When Pb3Sn2S3Se2 (R3m, #160) (at 0.5 GPa) is calculated with DFT-HSE06 (remark: doubtful: the cells may differ in a second way, such as a distortion that only some of them made, so their differences needn't come from the stated change), the calculated E_g^dir is 0.322 eV.